At the GGA-PBE level, MnNiPt (Pnma) shows a cell volume per atom of 13.3 Å3/atom.
At the r²SCAN level, tetragonal CaTh$_{2}$Ti$_{2}$N$_{6}$ (I4/mmm) shows a cell volume per atom of 13.9 Å3/atom.
At the r²SCAN level, rhombohedral CsRbSr$_{2}$Br$_{6}$ (R32) shows a cell volume per atom of 40.7 Å3/atom.
According to r²SCAN+rVV10, trigonal MgTh$_{2}$N$_{3}$I (P$\bar{3}$m1) has a cell volume per atom of 19.6 Å3/atom.
At the r²SCAN level, tetragonal La$_{4}$Fe$_{2}$As$_{3}$O$_{4}$ (I4/mmm) shows a cell volume per atom of 19.5 Å3/atom.
According to r²SCAN, monoclinic Na$_{5}$Co$_{2}$OsO$_{8}$ (C2/m) has a cell volume per atom of 10.3 Å3/atom.
According to r²SCAN, tetragonal RhAuCd$_{2}$H$_{2}$ (P4/mmm) has a cell volume per atom of 13.1 Å3/atom.
According to GGA-PBE, tetragonal K$_{2}$Mn$_{2}$O$_{3}$ (P4$_{2}$/nnm) has a cell volume per atom of 17.9 Å3/atom.